Simulation summary

transition-state theory on ωB97M-V//r2SCAN+rVV10 gives the reaction [C2H2N3]* + Hf(NMe2)4 → NMe2* + [C2H2N3]Hf(NMe2)3 (Hf(NMe2)4 = tetrakis(dimethylamido)hafnium) at a full inhibitor layer of 1,2,4-triazole (bound by triazole + NH2* → C2H2N3* + NH3; 3.4 per nm²) on a-Si3N4 with 4.3 NH2/nm² and 4.3 NH/nm² (1.16 nm² cell, gas at 10 Pa) (remark: not checked against measurements; its edge-sharing tetrahedra may be unusually reactive; one patch of a glass that a learned potential made; the slab has a lower form; with estimated vibrations) a base-10 logarithm of the unimolecular rate constant from the adsorbed state in s⁻¹ at 250 °C of -2.2.
transition-state theory on optB88-vdW//r2SCAN+rVV10 predicts that the reaction [C2F3O2]* + Ru(EtCp)2 → EtCp* + [C2F3O2]Ru(EtCp)* (Ru(EtCp)2 = bis(ethylcyclopentadienyl)ruthenium) at a full inhibitor layer of CF3COOH (bound by CF3COOH → C2O2F3* + ½ H2; 6.3 per nm²) on bare Ru(0001) (1.57 nm² cell, gas at 10 Pa) (remark: not checked against measurements; a structure isn't fully relaxed; a surface atom is drawn up, over an unknown barrier; from a constrained structure, not a true saddle; its electronic state is in doubt; with estimated vibrations) has a base-10 logarithm of the unimolecular rate constant from the adsorbed state in s⁻¹ at 250 °C of -76.4.
transition-state theory on optB88-vdW//r2SCAN+rVV10 predicts that the reaction [C5H13O2Si]* + Ru(tmm)(CO)3 → [C5H13O2Si]Ru(tmm)(CO)2* + CO (Ru(tmm)(CO)3 = tricarbonyl(trimethylenemethane)ruthenium) at a full inhibitor layer of trimethoxy(propyl)silane (bound by Si(nPr)(OMe)3 → SiC5H13O2* + CH2O* + ½ H2; 2.0 per nm²) on Mo(110) (clean surface) (1.54 nm² cell, gas at 10 Pa) (remark: not checked against measurements; from a constrained structure, not a true saddle; with estimated vibrations) has a base-10 logarithm of the unimolecular rate constant from the adsorbed state in s⁻¹ at 250 °C of -7.3.
transition-state theory on optB88-vdW//r2SCAN+rVV10 predicts that the reaction MoO2Cl2 → MoO2Cl* + Cl* at a full inhibitor layer of 3-hexyne (bound by hexyne + H* → C6H11*; 2.5 per nm²) on OH-terminated amorphous HfO2 (6.7 OH nm⁻²) (1.19 nm² cell, gas at 10 Pa) (remark: not checked against measurements; from a constrained structure, not a true saddle; one patch of a glass that a learned potential made; the true top may be higher; with estimated vibrations) has a base-10 logarithm of the unimolecular rate constant from the adsorbed state in s⁻¹ at 400 °C of 11.5.
transition-state theory on optB88-vdW//r2SCAN+rVV10 predicts that the reaction O-H* + Ru(EtCp)2 → O-Ru(EtCp)* + EtCpH (Ru(EtCp)2 = bis(ethylcyclopentadienyl)ruthenium) at a full inhibitor layer of hexamethyldisilazane (bound by SiMe3(NHSiMe3) + H* → SiC3H9* + SiC3H11N; 2.8 per nm²) on amorphous SiO2 with 4.1 OH per nm² (1.45 nm² cell, gas at 10 Pa) (remark: not checked against measurements; from a constrained structure, not a true saddle; one patch of a glass that a learned potential made; the slab has a lower form; with estimated vibrations) has a base-10 logarithm of the unimolecular rate constant from the adsorbed state in s⁻¹ at 250 °C of -40.9.
transition-state theory on optB88-vdW//r2SCAN+rVV10 predicts that the reaction Ru(acac)2(CO)2 → Ru(acac)2(CO)* + CO (Ru(acac)2(CO)2 = bis(acetylacetonato)dicarbonylruthenium) on AlN(0001) with 75% of the surface Al atoms bearing NH2 and 25% bearing NH3 (1.00 nm² cell, gas at 10 Pa) (remark: r2SCAN+rVV10 missed its lab check on sticking probabilities; crowded by its periodic images; the polar slab has an unscreened field; with estimated vibrations) has a base-10 logarithm of the unimolecular rate constant from the adsorbed state in s⁻¹ at 250 °C of -8.5.
transition-state theory on rev-vdW-DF2//r2SCAN+rVV10 predicts that the reaction O-H* + MoO2Cl2 → O-MoOCl2(OH)* at a full inhibitor layer of trimethoxy(propyl)silane (bound by Si(nPr)(OMe)3 + H* → SiC5H13O2* + CH4O; 1.8 per nm²) on TiN(111) covered by a complete O layer continuing the N sublattice, with H on one third of the O atoms (1.62 nm² cell, gas at 10 Pa) (remark: not checked against measurements; from a constrained structure, not a true saddle; the adsorbed precursor is ionized, so this holds only at about one per cell; with estimated vibrations) has a base-10 logarithm of the unimolecular rate constant from the adsorbed state in s⁻¹ at 400 °C of 11.7.
transition-state theory on rev-vdW-DF2//r2SCAN+rVV10 predicts that the reaction ethanedithiol → C2H5S2* + H* (by S-H scission; ethanedithiol = 1,2-ethanedithiol) on amorphous Al2O3 with 7.2 OH per nm² (1.11 nm² cell, gas at 10 Pa) (remark: this method missed its lab check on sticking probabilities; one patch of a glass that a learned potential made; the slab has a lower form; with estimated vibrations) has a base-10 logarithm of the unimolecular rate constant from the adsorbed state in s⁻¹ at 250 °C of 5.5.
transition-state theory on HSE06-D3(BJ)//r2SCAN+rVV10 predicts that the reaction C3H9Si* + H2O → C3H10OSi + H* at a full inhibitor layer of (dimethylamino)trimethylsilane (bound by SiMe3(NMe2) + H* → SiC3H9* + C2H7N; 3.9 per nm²) on OH-terminated amorphous Ta2O5 (4.7 OH nm⁻²) (1.27 nm² cell, gas at 10 Pa) (remark: r2SCAN+rVV10 missed its lab check on layers' densities and losses; a higher saddle may lie on the way; one patch of a glass that a learned potential made; the slab has a lower form; with estimated vibrations) has a base-10 logarithm of the unimolecular rate constant from the adsorbed state in s⁻¹ at 250 °C of -3.1.
transition-state theory on HSE06-D3(BJ)//r2SCAN+rVV10 gives the reaction O-H* + MoO2(acac)2 → O-MoO(OH)(acac)2* (MoO2(acac)2 = bis(acetylacetonato)dioxomolybdenum) on a-WO3 surface (4.1 OH nm⁻²) representing the native oxide of tungsten (1.46 nm² cell, gas at 10 Pa) (remark: r2SCAN+rVV10 missed its lab check on sticking probabilities; a lower path may exist; one patch of a glass that a learned potential made; with estimated vibrations) a base-10 logarithm of the unimolecular rate constant from the adsorbed state in s⁻¹ at 250 °C of 3.1.
transition-state theory on rev-vdW-DF2//r2SCAN+rVV10 gives the reaction Ru(dmbd)(CO)2* + H2 → RuH(CO)2(dmbd·H)* (and then RuC8H12O2 leaves to the gas) on Ru(dmbd)(CO)2* on a-TiO2 (4.1 OH per nm²), formed via Ru(dmbd)(CO)3 → Ru(dmbd)(CO)2* + CO (1.46 nm² cell, gas at 10 Pa) (remark: not checked against measurements; a lower path may exist; one patch of a glass that a learned potential made; the saddle may be that of another motion) a base-10 logarithm of the unimolecular rate constant from the adsorbed state in s⁻¹ at 250 °C of 6.8.
transition-state theory on rev-vdW-DF2//r2SCAN+rVV10 predicts that the reaction [C2H6N]* + Ru(EtCp)2 → EtCp* + [C2H6N]Ru(EtCp) (Ru(EtCp)2 = bis(ethylcyclopentadienyl)ruthenium) at a full inhibitor layer of bis(dimethylamino)dimethylsilane (bound by SiMe2(NMe2)2 → SiC4H12N* + C2H6N*; 1.3 per nm²) on bare W(110) (1.48 nm² cell, gas at 10 Pa) (remark: not checked against measurements; from a constrained structure, not a true saddle; with estimated vibrations) has a base-10 logarithm of the unimolecular rate constant from the adsorbed state in s⁻¹ at 250 °C of -30.7.
transition-state theory on HSE06-D3(BJ)//r2SCAN+rVV10 gives the reaction MoO2Br2 → MoO2Br* + Br* (opening one of the surface's Si-Si bonds) on Si(100)-(2×1), with one H on each dimer atom (1.18 nm² cell, gas at 10 Pa) (remark: r2SCAN+rVV10 missed its lab check on sticking probabilities; a lower path may exist; with estimated vibrations) a base-10 logarithm of the unimolecular rate constant from the adsorbed state in s⁻¹ at 250 °C of -5.4.
transition-state theory on optB88-vdW//r2SCAN+rVV10 predicts that the reaction [C6H4N3]* + HfCp(NMe2)3 → NMe2* + [C6H4N3]Hf(C5H5)(NMe2)2* (HfCp(NMe2)3 = (cyclopentadienyl)tris(dimethylamido)hafnium) at a full inhibitor layer of benzotriazole (bound by benzotriazole → C6H4N3* + ½ H2; 4.7 per nm²) on Cu(111) (clean surface) (1.48 nm² cell, gas at 10 Pa) (remark: not checked against measurements; a structure isn't fully relaxed; a surface atom is drawn up, over an unknown barrier; from a constrained structure, not a true saddle; with estimated vibrations) has a base-10 logarithm of the unimolecular rate constant from the adsorbed state in s⁻¹ at 250 °C of -54.2.